First-principles data

crystal; system; theory; remark; result
bare Mo(110) slab; "N atom (in C6H18N3Ti; bonded to 2 C and Ti) of the adsorbed product of the step Ti(NMe2)4 → Ti(NMe2)3* + NMe2*, surface coverage 0.89 nm⁻²"; r2SCAN ΔSCF on r2SCAN+rVV10 geometries; "not checked against measurements; the product may have lower forms"; initial-state part of the N 1s shift (relative to N bonded to 2 C and Ti in gaseous Ti(NMe2)4, after adding the adsorbate-free surface's work function) 1.64 eV
bare Cu(111) slab; "N atom (in C3H11AlN; bonded to 3 C and Al) of reacted AlH3(NMe3) (split into C3H11AlN (on Cu) and H (on Cu)), surface coverage 1.14 nm⁻²"; r2SCAN ΔSCF on r2SCAN+rVV10 geometries; "not checked against measurements; other products may be lower"; initial-state part of the N 1s shift (relative to N bonded to 3 C and Al in gaseous AlH3(NMe3), after adding the adsorbate-free surface's work function) 1.45 eV
H–Si(100)(2×1) with one Si–H bond per dimer atom; "N atom (in N2, which has no bond to the surface; bonded to N; one of 2 alike) of reacted N2O (split into N2 (with no bond to the surface) and O (on Si)), surface coverage 0.85 nm⁻²"; r2SCAN ΔSCF on r2SCAN+rVV10 geometries; "not checked against measurements; other products may be lower"; initial-state part of the N 1s XPS chemical shift relative to nitrogen bonded to one neighboring nitrogen in N₂O vapor 0.11 eV
Si₃N₄ on polar-face GaN; "N atom (bonded to 3 Si at 1.74 to 1.78 Å; 2.9 Å from the defect's centre; 4.2 Å into the amorphous Si3N4 from the interface at the Ga face (0001) of GaN) at an N vacancy (charge 0; spin moment 1 μB; 5.1 Å into the amorphous Si3N4 from the interface at the Ga face (0001) of GaN) in a stack"; PBEsol ΔSCF on HSE06 geometries; "atoms' shifts narrowly missed their lab check; one small model of the interface; includes a wider rearrangement of the stack; atoms move off their sites; includes this model's interface dipole"; "initial-state contribution to the N 1s core-level shift relative to the mean line position inside defect-free GaN -0.51 eV; N 1s CLS, final-state term (zero at the mean line inside defect-free GaN) 0.50 eV"
(111) face of TiN with a full O adlayer, one-third H-capped, occupying the positions of the missing next N layer; "N atom (in a molecule with no bond to the surface; bonded to H and 3 C; donating an H bond to O) of intact adsorbed NMe3, surface coverage 1.08 nm⁻²"; r2SCAN ΔSCF on r2SCAN+rVV10 geometries; "its lab check passed, but had no case like this; an idealized termination"; N 1s initial-state shift vs. the substrate line 3.02 eV
bare W(110) slab; "N atom (in C6H17N3Si; bonded to 2 C and Si) of reacted SiH(NMe2)3 (split into C6H18N3Si (on W) and H (on W)), surface coverage 0.88 nm⁻²"; r2SCAN ΔSCF on r2SCAN+rVV10 geometries; "not checked against measurements; other products may be lower"; initial-state part of the N 1s shift (relative to N bonded to 2 C and Si in gaseous SiH(NMe2)3, after adding the adsorbate-free surface's work function) 1.58 eV
clean hexagonal La₂O₃(0001); "N atom (in C6H18HfN3; bonded to 2 C and Hf, and to La of the surface) of the adsorbed product of the step Hf(NMe2)4 → Hf(NMe2)3* + NMe2*, surface coverage 0.83 nm⁻²"; r2SCAN ΔSCF on r2SCAN+rVV10 geometries; "not checked against measurements; the product may have lower forms"; ΔBE_initial(N 1s) relative to N bound to 2 C and Hf in gas-phase TDMAHf 0.10 eV
bare, unpassivated (110) RuAl; "N atom (bonded to 2 C and Ti; N-C 1.45 Å, N-Ti 1.99 Å) of intact adsorbed Ti(NMe2)4, surface coverage 1.00 nm⁻²"; r2SCAN ΔSCF on r2SCAN+rVV10 geometries; not checked against measurements; initial-state part of the N 1s shift (relative to N bonded to 2 C and Ti in gaseous Ti(NMe2)4, after adding the adsorbate-free surface's work function) 1.34 eV
silylated SiO₂ (α-cristobalite, (101) face) with 2.4 –OSi(CH₃)₃ and 2.4 residual OH per nm²; "N atom (in N2O; bonded to N, and to C of the surface; accepting an H bond from O) of reacted N2O (turned into CH3N2O (with CH3 from the slab, on Si)), surface coverage 0.61 nm⁻²"; r2SCAN ΔSCF on r2SCAN+rVV10 geometries; "not checked against measurements; one of several forms of this termination; other products may be lower"; initial-state part of the N 1s XPS chemical shift relative to nitrogen bonded to one neighboring nitrogen in N₂O vapor -1.19 eV